Computed values

| compound | system | functional | remark | result |
|---|---|---|---|---|
| the aqueous cleavage of the Ge-O bond of Ge(OH)2F-OGe(OH)3 (a cluster model of GeO2) by F⁻ | 3 further explicit waters, etchant at 1 mol/L, associative path | PBE0-D3(BJ)/SMD//B3LYP-D4 | this method missed its lab check | Gibbs energy of the third intermediate relative to the separated reactants (adduct, 25 °C) 10.6 kJ/mol; Gibbs energy of the fourth transition state relative to the separated reactants (Ge-O breaks, 25 °C) 10.3 kJ/mol; Gibbs energy of the product complex relative to the separated reactants (25 °C) -22.3 kJ/mol |
| cleavage of the Al–O bond of the aluminum silicate cluster model Al(OH)2(H2O)-OSi(OH)3 by HF2⁻ in water | plus 3 explicit H2O, etchant conc. 1 M, route beginning with attachment of the incoming group to the metal | ωB97M-V/C-PCM//B3LYP-D4 | this method missed its lab check; includes the metal's uptake of water; the metal may hold too few waters; forms with a further bridge, which can be much lower, were left out | Gibbs energy of the third intermediate relative to the separated reactants (with the bond whole and a new group other than water on the metal, 25 °C) -60.3 kJ/mol; Gibbs energy of the product complex relative to the separated reactants (25 °C) -70.7 kJ/mol |
| cleavage of the Y–O bond of the yttrium silicate cluster model Y(OH)2(H2O)-OSi(OH)3 by HF2⁻ in water | plus 3 explicit H2O, etchant conc. 1 M, route beginning with attachment of the incoming group to the metal | r2SCAN-D4/SMD//B3LYP-D4 | this method missed its lab check; includes the metal's uptake of water; the metal may hold too few waters; forms with a further bridge, which can be much lower, were left out | Gibbs energy of the third intermediate relative to the separated reactants (with the bond whole and a new group other than water on the metal, 25 °C) -99.4 kJ/mol; Gibbs energy of the fourth transition state relative to the separated reactants (Y-O breaks, 25 °C) -75.3 kJ/mol; Gibbs energy of the product complex relative to the separated reactants (25 °C) -81.9 kJ/mol |
| cleavage of the Si–O bond by aqueous HF2⁻ in the Si(OH)F2-OSiH3 cluster model of SiO2 | with 2 extra explicit water molecules and 1 M etchant, via an associative route | PBE0-D3(BJ)/SMD//B3LYP-D4 | this method missed its lab check | Gibbs energy of the third intermediate relative to the separated reactants (adduct, 25 °C) 8.0 kJ/mol; Gibbs energy of the fourth transition state relative to the separated reactants (Si-O breaks, 25 °C) 10.8 kJ/mol; Gibbs energy of the product complex relative to the separated reactants (25 °C) -12.8 kJ/mol |
| aqueous cleavage of the Si-O bond of SiF3-OSi(OH)3 (a cluster model of SiO2) by water (helped by NH4⁺) | with 3 extra explicit water molecules and 1 M etchant, via an associative route | ωB97M-V/C-PCM//B3LYP-D4 | this method missed its lab check | Gibbs energy of the third intermediate relative to the separated reactants (adduct, 25 °C) 37.7 kJ/mol; Gibbs energy of the fourth transition state relative to the separated reactants (Si-O breaks, 25 °C) 48.6 kJ/mol; Gibbs energy of the product complex relative to the separated reactants (25 °C) 38.0 kJ/mol |
| the aqueous cleavage of the Si-N bond of SiH(NH2)2-NHSiH3 (a cluster model of hydrogen-rich nitride or polysilazane) by water (helped by H3PO4) | 3 further explicit waters, etchant at 1 mol/L, associative path | ωB97M-V/C-PCM//B3LYP-D4 | this method missed its lab check | Gibbs energy of the third intermediate relative to the separated reactants (adduct, 25 °C) -21.6 kJ/mol; Gibbs energy of the fourth intermediate relative to the separated reactants (adduct, 25 °C) -50.6 kJ/mol; Gibbs energy of the fifth transition state relative to the separated reactants (Si-O breaks, 25 °C) -28.9 kJ/mol; Gibbs energy of the fifth intermediate relative to the separated reactants (adduct, 25 °C) -51.4 kJ/mol; Gibbs energy of the sixth intermediate relative to the separated reactants (adduct, 25 °C) 5.6 kJ/mol; Gibbs energy of the seventh intermediate relative to the separated reactants (adduct, 25 °C) -33.8 kJ/mol |
| aqueous cleavage of the Si-O bond of Si(OH)2F-OSi(OH)3 (a cluster model of SiO2) by water (helped by NH4⁺) | with 3 extra explicit water molecules and 1 M etchant, via an associative route | PBE0-D3(BJ)/SMD//B3LYP-D4 | this method missed its lab check | Gibbs energy of the third intermediate relative to the separated reactants (adduct, 25 °C) 55.3 kJ/mol; Gibbs energy of the product complex relative to the separated reactants (25 °C) 21.8 kJ/mol |
| aqueous cleavage of the In-O bond of In(OH)2(H2O)-OZn(OH)(H2O)2 (a cluster model of an oxide of In, Ga, Zn or Sn, such as IGZO or ITO) by HF2⁻ | plus 3 explicit H2O, etchant conc. 1 M, route beginning with attachment of the incoming group to the metal | ωB97M-V/C-PCM//B3LYP-D4 | this method missed its lab check; includes the metal's uptake of water; the metal may hold too few waters; forms with a further bridge, which can be much lower, were left out | Gibbs energy of the third intermediate relative to the separated reactants (with the bond whole and a new group other than water on the metal, 25 °C) -38.9 kJ/mol; Gibbs energy of the fourth transition state relative to the separated reactants (In-O breaks, 25 °C) -34.7 kJ/mol; Gibbs energy of the product complex relative to the separated reactants (25 °C) -37.3 kJ/mol |
| aqueous cleavage of the Si-O bond of Si(OH)2-O in the ring Si(OH)2O(SiH2O)4 (a cluster model of SiO2) by HF with H3O⁺ | extra explicit H2O: 3, etchant: 1 mol/L, preassociated, mechanism: associative | r2SCAN-D4/SMD//B3LYP-D4 | this method missed its lab check | Gibbs energy of the third intermediate relative to the separated reactants (adduct, 25 °C) 37.7 kJ/mol; Gibbs energy of the fourth transition state relative to the separated reactants (Si-O breaks, 25 °C) 49.9 kJ/mol; Gibbs energy of the product complex relative to the separated reactants (25 °C) 9.3 kJ/mol |
| the aqueous cleavage of the Si-O bond of SiF3-OSiH3 (a cluster model of SiO2) by HCl | 3 further explicit waters, etchant at 1 mol/L, its parts already together, associative path | PBE0-D3(BJ)/SMD//B3LYP-D4 | this method missed its lab check | Gibbs energy of the third intermediate relative to the separated reactants (adduct, 25 °C) 58.8 kJ/mol; Gibbs energy of the fourth transition state relative to the separated reactants (Si-O breaks and H transfer, 25 °C) 83.8 kJ/mol; Gibbs energy of the product complex relative to the separated reactants (25 °C) 53.9 kJ/mol |
| the aqueous cleavage of the Si-N bond of Si(NHSiH3)2F-NHSiH3 (a cluster model of silicon nitride) by HF with HCl | 3 further explicit waters, etchant at 1 mol/L, its parts already together, associative path | r2SCAN-D4/SMD//B3LYP-D4 | this method missed its lab check | Gibbs energy of the third intermediate relative to the separated reactants (adduct, 25 °C) -48.1 kJ/mol; Gibbs energy of the fourth intermediate relative to the separated reactants (adduct, 25 °C) -33.1 kJ/mol; Gibbs energy of the fifth transition state relative to the separated reactants (2 H transfers, 25 °C) -24.5 kJ/mol; Gibbs energy of the fifth intermediate relative to the separated reactants (adduct, 25 °C) -72.0 kJ/mol; Gibbs energy of the sixth transition state relative to the separated reactants (Si-N breaks, 25 °C) -27.1 kJ/mol; Gibbs energy of the product complex relative to the separated reactants (25 °C) -74.9 kJ/mol |
| the aqueous cleavage of the Nb-N bond of NbO(OH)2-NHNbO(OH)2 (a cluster model of the oxidised surface of a nitride of Nb) by H3PO4 | 3 further explicit waters, etchant at 1 mol/L, a path on which the metal first binds the new group | LC-ωPBE-D3(BJ)/SMD//B3LYP-D4 | this method missed its lab check; includes the metal's uptake of water; the metal may hold too few waters; forms with a further bridge, which can be much lower, were left out | Gibbs energy of the third intermediate relative to the separated reactants (with the bond whole and a new group other than water on the metal, 25 °C) -94.2 kJ/mol; Gibbs energy of the fourth transition state relative to the separated reactants (Nb-N breaks, 25 °C) -77.8 kJ/mol; Gibbs energy of the product complex relative to the separated reactants (25 °C) -145.6 kJ/mol |
| the aqueous cleavage of the Si-N bond of Si(NH2)3-NHCH3 (a cluster model of SiCN) by HF with H3O⁺ | 3 further explicit waters, etchant at 1 mol/L, its parts already together, associative path | r2SCAN-D4/SMD//B3LYP-D4 | this method missed its lab check | Gibbs energy of the third intermediate relative to the separated reactants (adduct, 25 °C) -128.6 kJ/mol; Gibbs energy of the fourth transition state relative to the separated reactants (Si-F forms, 25 °C) -86.8 kJ/mol; Gibbs energy of the fourth intermediate relative to the separated reactants (adduct, 25 °C) -165.7 kJ/mol; Gibbs energy of the fifth transition state relative to the separated reactants (Si-N breaks, 25 °C) -122.5 kJ/mol; Gibbs energy of the product complex relative to the separated reactants (25 °C) -215.4 kJ/mol |
| cleavage of the Ge–Sn bond by aqueous HF2⁻ in the GeF3-SnH3 cluster model of GeSn | with 3 extra explicit water molecules and 1 M etchant, via an associative route | ωB97M-V/C-PCM//B3LYP-D4 | this method missed its lab check | Gibbs energy of the third intermediate relative to the separated reactants (with the bond broken and a new group on the center, 25 °C) 93.7 kJ/mol; Gibbs energy of the fourth transition state relative to the separated reactants (H transfer, 25 °C) 92.9 kJ/mol; Gibbs energy of the product complex relative to the separated reactants (25 °C) -38.1 kJ/mol |
| Si-N cleavage reaction in the SiN_x wet etch by aqueous HF (model cluster SiF3-N(SiH3)2) | with 3 extra explicit water molecules and 1 M etchant, via an associative route | r2SCAN-D4/SMD//B3LYP-D4 | this method missed its lab check | Gibbs energy of the third intermediate relative to the separated reactants (adduct, 25 °C) -31.2 kJ/mol; Gibbs energy of the fourth transition state relative to the separated reactants (Si-N breaks, 25 °C) -21.7 kJ/mol; Gibbs energy of the product complex relative to the separated reactants (25 °C) -41.6 kJ/mol |
| aqueous In–O bond breaking by the HF2⁻ ion in a silicate of indium modeled as the cluster [In(OH)3-OSi(OH)3]⁻ | plus 3 explicit H2O, etchant conc. 1 M, route beginning with attachment of the incoming group to the metal | ωB97M-V/C-PCM//B3LYP-D4 | this method missed its lab check; continuum solvation is poor at so high a charge; includes the metal's uptake of water; the metal may hold too few waters; forms with a further bridge, which can be much lower, were left out | Gibbs energy of the third intermediate relative to the separated reactants (with the bond whole and a new group other than water on the metal, 25 °C) -23.4 kJ/mol; Gibbs energy of the fourth transition state relative to the separated reactants (In-O breaks, 25 °C) -18.0 kJ/mol; Gibbs energy of the product complex relative to the separated reactants (25 °C) -24.2 kJ/mol |
| the aqueous cleavage of the Si-O bond of Si(NH2)3-OSiH3 (a cluster model of silicon oxynitride) by HF | 3 further explicit waters, etchant at 1 mol/L, associative path | r2SCAN-D4/SMD//B3LYP-D4 | this method missed its lab check | Gibbs energy of the third intermediate relative to the separated reactants (adduct, 25 °C) -71.7 kJ/mol; Gibbs energy of the fourth transition state relative to the separated reactants (Si-O breaks, 25 °C) -7.6 kJ/mol; Gibbs energy of the product complex relative to the separated reactants (25 °C) -77.6 kJ/mol |
| aqueous cleavage of the Hf-O bond of Hf(OH)3-OZr(OH)3 (a cluster model of doped or mixed HfO2) by H2O2 (keeping its O-O bond) | plus 3 explicit H2O, etchant conc. 1 M, route beginning with attachment of the incoming group to the metal | PBE0-D3(BJ)/SMD//B3LYP-D4 | this method missed its lab check; includes the metal's uptake of water; the metal may hold too few waters; forms with a further bridge, which can be much lower, were left out | Gibbs energy of the third intermediate relative to the separated reactants (with the bond whole and a new group other than water on the metal, 25 °C) -70.2 kJ/mol; Gibbs energy of the fourth transition state relative to the separated reactants (2 H transfers, 25 °C) -28.7 kJ/mol; Gibbs energy of the fourth intermediate relative to the separated reactants (with the bond whole and a new group other than water on the metal, 25 °C) -25.3 kJ/mol; Gibbs energy of the fifth transition state relative to the separated reactants (Hf-O breaks, 25 °C) -19.7 kJ/mol; Gibbs energy of the product complex relative to the separated reactants (25 °C) -39.0 kJ/mol |
| aqueous Si-N scission with the HF/H3O⁺ pair as the etchant (Si(NH2)3-N(CH3)SiH3 cluster for SiCN) | extra explicit H2O: 3, etchant: 1 mol/L, preassociated, mechanism: associative | ωB97M-V/C-PCM//B3LYP-D4 | this method missed its lab check | Gibbs energy of the third intermediate relative to the separated reactants (adduct, 25 °C) -159.7 kJ/mol; Gibbs energy of the fourth intermediate relative to the separated reactants (adduct, 25 °C) -118.3 kJ/mol; Gibbs energy of the fifth transition state relative to the separated reactants (H transfer, 25 °C) -121.0 kJ/mol; Gibbs energy of the fifth intermediate relative to the separated reactants (adduct, 25 °C) -132.0 kJ/mol; Gibbs energy of the sixth transition state relative to the separated reactants (Si-N breaks, 25 °C) -112.7 kJ/mol; Gibbs energy of the product complex relative to the separated reactants (25 °C) -206.5 kJ/mol |
| Si-N cleavage reaction in the SiN_x wet etch by aqueous H3PO4 (model cluster Si(NH2)2F-NHSiH3) | with 2 extra explicit water molecules and 1 M etchant, via an associative route | r2SCAN-D4/SMD//B3LYP-D4 | this method missed its lab check | Gibbs energy of the third intermediate relative to the separated reactants (adduct, 25 °C) -68.1 kJ/mol; Gibbs energy of the fourth intermediate relative to the separated reactants (adduct, 25 °C) -72.7 kJ/mol; Gibbs energy of the fifth intermediate relative to the separated reactants (adduct, 25 °C) -94.7 kJ/mol; Gibbs energy of the sixth transition state relative to the separated reactants (Si-N breaks, 25 °C) -78.4 kJ/mol; Gibbs energy of the product complex relative to the separated reactants (25 °C) -98.6 kJ/mol |
| aqueous cleavage of the Si-Si bond of Si(OSiH3)3-SiH3 (a cluster model of silicon under its native oxide) by water | associative pathway in pure water, 3 extra explicit H2O | PBE0-D3(BJ)/SMD//B3LYP-D4 | this method missed its lab check | Gibbs energy of the third intermediate relative to the separated reactants (with the bond broken and a new group on the center, 25 °C) 79.4 kJ/mol; Gibbs energy of the product complex relative to the separated reactants (25 °C) -79.3 kJ/mol |
| Si–C bond cleavage in the SiC or SiCO cluster model Si(OH)F2-CH2SiH3 by HF2⁻ in aqueous solution | with 3 extra explicit water molecules and 1 M etchant, via an associative route | PBE0-D3(BJ)/SMD//B3LYP-D4 | this method missed its lab check | Gibbs energy of the third intermediate relative to the separated reactants (adduct, 25 °C) 23.3 kJ/mol; Gibbs energy of the fourth transition state relative to the separated reactants (Si-C breaks and H transfer, 25 °C) 113.2 kJ/mol; Gibbs energy of the product complex relative to the separated reactants (25 °C) -85.2 kJ/mol |
| Si–N bond scission in aqueous Si(NH2)3-N(CH3)2, a molecular model of SiCN, by H2O with the aid of H3PO4 | with 3 extra explicit water molecules and 1 M etchant, via an associative route | PBE0-D3(BJ)/SMD//B3LYP-D4 | this method missed its lab check | Gibbs energy of the third intermediate relative to the separated reactants (adduct, 25 °C) -97.3 kJ/mol; Gibbs energy of the fourth transition state relative to the separated reactants (Si-O breaks, 25 °C) -40.0 kJ/mol; Gibbs energy of the fourth intermediate relative to the separated reactants (adduct, 25 °C) -89.5 kJ/mol; Gibbs energy of the fifth transition state relative to the separated reactants (H transfer, 25 °C) -84.5 kJ/mol; Gibbs energy of the fifth intermediate relative to the separated reactants (adduct, 25 °C) -89.5 kJ/mol; Gibbs energy of the sixth transition state relative to the separated reactants (Si-N breaks, 25 °C) -58.9 kJ/mol |
| HF/AcOH-induced Si–O scission in SiF3-OSi(OH)3 (a cluster mimicking SiO2) in aqueous medium | extra explicit H2O: 3, etchant: 1 mol/L, preassociated, mechanism: associative | LC-ωPBE-D3(BJ)/SMD//B3LYP-D4 | this method missed its lab check | Gibbs energy of the third intermediate relative to the separated reactants (adduct, 25 °C) 3.2 kJ/mol; Gibbs energy of the fourth transition state relative to the separated reactants (Si-O breaks, 25 °C) 17.1 kJ/mol; Gibbs energy of the product complex relative to the separated reactants (25 °C) 10.3 kJ/mol |
| aqueous-phase HF2⁻-induced scission of the silicon–nitrogen bond in SiH2(NH2)-NHSiH3 (a cluster representing hydrogen-rich nitride or polysilazane) | with 3 extra explicit water molecules and 1 M etchant, via an associative route | ωB97M-V/C-PCM//B3LYP-D4 | this method missed its lab check | Gibbs energy of the third intermediate relative to the separated reactants (adduct, 25 °C) 3.4 kJ/mol; Gibbs energy of the product complex relative to the separated reactants (25 °C) -36.3 kJ/mol |
| Si–N scission reaction between F⁻ and a water-solvated silicon nitride cluster (Si(OH)3-NH2) | with 3 extra explicit water molecules and 1 M etchant, via an associative route | DLPNO-CCSD(T)/CBS//B3LYP-D4 plus ωB97M-V/SMD solvation | this method missed its lab check | Gibbs energy of the third intermediate relative to the separated reactants (adduct, 25 °C) 9.4 kJ/mol; Gibbs energy of the fourth transition state relative to the separated reactants (Si-N breaks, 25 °C) 15.7 kJ/mol; Gibbs energy of the product complex relative to the separated reactants (25 °C) -21.4 kJ/mol |
| aqueous Si–N hydrolysis of the Si(NH2)2F-NHSiH3 cluster model of SiN_x with water as the attacking species | associative pathway in pure water, 3 extra explicit H2O | PBE0-D3(BJ)/SMD//B3LYP-D4 | this method missed its lab check | Gibbs energy of the third intermediate relative to the separated reactants (adduct, 25 °C) 21.2 kJ/mol; Gibbs energy of the fourth intermediate relative to the separated reactants (adduct, 25 °C) 3.8 kJ/mol; Gibbs energy of the product complex relative to the separated reactants (25 °C) -57.6 kJ/mol |
| aqueous cleavage of the Si-N bond of Si(NH2)3-NHSiH3 (a cluster model of silicon nitride) by acetic acid | with 3 extra explicit water molecules and 1 M etchant, via an associative route | ωB97M-V/C-PCM//B3LYP-D4 | this method missed its lab check | Gibbs energy of the third intermediate relative to the separated reactants (adduct, 25 °C) -1.5 kJ/mol; Gibbs energy of the fourth intermediate relative to the separated reactants (adduct, 25 °C) 49.1 kJ/mol; Gibbs energy of the fifth intermediate relative to the separated reactants (adduct, 25 °C) 26.2 kJ/mol; Gibbs energy of the sixth transition state relative to the separated reactants (Si-N breaks, 25 °C) 36.0 kJ/mol; Gibbs energy of the product complex relative to the separated reactants (25 °C) -37.9 kJ/mol |
| aqueous-phase scission of the hafnium–oxygen bond in Hf(OH)3-OHf(OH)3 (a molecular model for HfO2) by H2O2 (whose oxygen–oxygen bond stays intact) | plus 3 explicit H2O, etchant conc. 1 M, route beginning with attachment of the incoming group to the metal | ωB97M-V/C-PCM//B3LYP-D4 | this method missed its lab check; includes the metal's uptake of water; the metal may hold too few waters; forms with a further bridge, which can be much lower, were left out | Gibbs energy of the third intermediate relative to the separated reactants (with the bond whole and a new group other than water on the metal, 25 °C) -120.5 kJ/mol; Gibbs energy of the fourth transition state relative to the separated reactants (2 H transfers, 25 °C) -54.2 kJ/mol; Gibbs energy of the fourth intermediate relative to the separated reactants (with the bond whole and a new group other than water on the metal, 25 °C) -63.6 kJ/mol; Gibbs energy of the fifth transition state relative to the separated reactants (Hf-O breaks, 25 °C) -63.1 kJ/mol; Gibbs energy of the product complex relative to the separated reactants (25 °C) -85.7 kJ/mol |
| the aqueous cleavage of the Si-O bond of SiF3-OAs(OH)2 (a cluster model of arsenic-doped oxide) by HF with H3O⁺ | 3 further explicit waters, etchant at 1 mol/L, its parts already together, associative path | LC-ωPBE-D3(BJ)/SMD//B3LYP-D4 | this method missed its lab check | Gibbs energy of the third intermediate relative to the separated reactants (adduct, 25 °C) 5.2 kJ/mol; Gibbs energy of the fourth transition state relative to the separated reactants (Si-O breaks, 25 °C) 24.6 kJ/mol; Gibbs energy of the product complex relative to the separated reactants (25 °C) 3.6 kJ/mol |
| the aqueous cleavage of the Si-N bond of Si(NH2)3-NHSiH3 (a cluster model of silicon nitride) by H3PO4 with H3O⁺ | 3 further explicit waters, etchant at 1 mol/L, its parts already together, associative path | PBE0-D3(BJ)/SMD//B3LYP-D4 | this method missed its lab check | Gibbs energy of the third intermediate relative to the separated reactants (adduct, 25 °C) -127.3 kJ/mol; Gibbs energy of the fourth transition state relative to the separated reactants (2 H transfers, 25 °C) -129.1 kJ/mol; Gibbs energy of the fourth intermediate relative to the separated reactants (adduct, 25 °C) -141.9 kJ/mol; Gibbs energy of the fifth transition state relative to the separated reactants (H transfer, 25 °C) -139.8 kJ/mol; Gibbs energy of the fifth intermediate relative to the separated reactants (adduct, 25 °C) -155.9 kJ/mol; Gibbs energy of the sixth transition state relative to the separated reactants (Si-N breaks, 25 °C) -112.2 kJ/mol |
| SiF3-OGe(OH)3 + H2O (aqueous Si–O cleavage, SiGe oxide cluster model) | associative pathway in pure water, 3 extra explicit H2O | LC-ωPBE-D3(BJ)/SMD//B3LYP-D4 | this method missed its lab check | Gibbs energy of the third intermediate relative to the separated reactants (adduct, 25 °C) 17.3 kJ/mol; Gibbs energy of the fourth transition state relative to the separated reactants (Si-O breaks, 25 °C) 31.1 kJ/mol; Gibbs energy of the product complex relative to the separated reactants (25 °C) 11.7 kJ/mol |